First-principles data

According to PET-OMat-S (machine-learned potential), CoPt₃ in Cmmm has a wavenumber of the lowest-lying optical phonon at the Brillouin zone centre (negative if imaginary) of 56.19 cm^-1.
According to MGGAC, CoFe₆Pt₂Rh in P4mm has an average DOS within approximately ±0.2 eV of the Fermi level of 0.573 states/eV per atom, a spin polarization P close to the Fermi level of -54.63 % and a maximum site-projected spin moment of 3.301 Bohr magnetons.
According to WC, NbTaW₂ in Fm3̄m has a volume of 16.6 Å3/atom.
At the rVV10 level, C₂₂H₁₈O₂ in P1̄ (pressure: 2 GPa) shows a calculated Eg^dir of 1.933 eV.
At the PET-OMat-S (machine-learned potential) level, CoGeNi₂ in P4/mmm shows an enthalpy of formation of -0.19 eV/atom.
According to r²SCAN+D3(BJ), As₄S₃Se₂ in C2/c (remark: doubtful) has a hole effective mass (harmonic mean over directions) of 0.656 mₑ.
According to r2SCAN meta-GGA, OSiSr₃ in Pnma has a maximum first-shell Sr–neighbour separation r_max of 2.564 Å.
At the HSE06 hybrid DFT level, CaGaIrO₆Sr in Cm (uniaxial strain ∥ [001]: +2%) shows a net magnetization of 0.20 μ_B/atom.
At the PBEsol+SOC level, L12-ordered Fe₃Pt shows an average DOS within approximately ±0.2 eV of the Fermi level of 1.104 states/eV per atom, a maximum site-projected spin moment of 2.615 Bohr magnetons, a maximum on-site orbital magnetic moment (absolute value) of 0.081 Bohr magnetons and a relative energy vs. the P2/m polymorph of -20.55 meV/atom. Experimentally, it has an ordered moment of 2.7 μB (ordered fcc, for Fe).
According to r2SCAN meta-GGA, Ca₂HfO₆Ti in P4/mcc has a relative energy E_rel (reference: I4/m ordering) of 10.19 meV/atom.
At the GGA-PBEsol level, Ba₂PdPtSi₄ in Amm2 shows an average DOS within approximately ±0.2 eV of the Fermi level of 0.341 states/eV per atom.
At the HSE06 hybrid DFT level, LuO₆V₂ in C2/m shows a maximum site-projected spin moment of 0.545 Bohr magnetons.
At the EAM (force field) level, CoCu₃Ti₄ in I4mm (under biaxial strain of +0.8% in the (001) plane) shows a strain energy per atom of 0.396 meV/atom and a direction-averaged in-plane stress σip (positive for tension) of 0.525 GPa.
At the r2SCAN meta-GGA level, cubic BaO₃Ti in Pm3̄m shows a calculated energy gap of 2.19 eV. When it is measured, the band gap is 3.41 eV (thermal gap from high-temperature equilibrium conductivity (above 600 C), conductivity minimum vs PO2).
At the HSE06+D3 level, α-HgS (+1.5% [11̄00]/[112̄0] shear strain) shows a mean nearest-neighbour distance of 2.367 Å, a shortest Hg nearest-neighbour distance of 2.366 Å and a maximum first-shell Hg–neighbour separation r_max of 2.367 Å.
According to r2SCAN meta-GGA, Hf₂Si in I4/mcm has a cell parameter a of 6.559 Å, a unit-cell edge length c of 5.169 Å, a ρ of 11.50 g/cm^3, a mean nearest-neighbour distance of 2.723 Å and a shortest interatomic distance involving Hf of 2.793 Å. Measurements on it find a = 6.553, c = 5.186 Å (Al2Cu type) and a density of 11.7 g/cm³ (C16, X-ray density).
At the r2SCAN meta-GGA level, Mg₂Y₃ in P4/mmm (pressure: 6 GPa) (remark: doubtful) shows a refractive index at 589 nm of 2.978 and a refractive index at 193 nm of 1.185.
At the PET-OMAD-S (machine-learned potential) level, In2Al4As3P3 in P3m1 (+0.75% biaxial strain in the (0001) plane) shows a strain energy per atom of 1.165 meV/atom and a direction-averaged in-plane stress σip (positive for tension) of 1.061 GPa.
At the GGA-PBEsol level, MgSTe₄Zn₄ in I4̄m2 shows a wavenumber of the lowest-lying optical phonon at the Brillouin zone centre (negative if imaginary) of 36.72 cm^-1.
According to GGA-PBEsol, Ni2CoAl3 in P4/mmm has an average DOS within approximately ±0.2 eV of the Fermi level of 0.506 states/eV per atom.
At the WC level, Pt₂Si₃ in P6₃/mmc (uniaxial strain ∥ [112̄0]: +1%) shows a calculated energy gap of 0.00 eV.
At the GGA-PBEsol level, Fe₅Ni₂ in C2/m shows a ρ of 8.557 g/cm^3, a mean nearest-neighbour distance of 2.418 Å, a cell parameter a of 8.770 Å, a b of 2.863 Å, a unit-cell edge length c of 6.198 Å and a conventional unit cell angle β of 98.42 deg.
At the GGA-PBEsol level, CGe₂Si₁₁ in Imm2 (pressure: 3 GPa) shows an average DOS within approximately ±0.4 eV of the Fermi level of 0.081 states/eV per atom.
At the MACE-MPA-0 (machine-learned potential) level, AgAu₄Ga in Cmmm shows a wavenumber of the lowest-lying optical phonon at the Brillouin zone centre (negative if imaginary) of 51.68 cm^-1.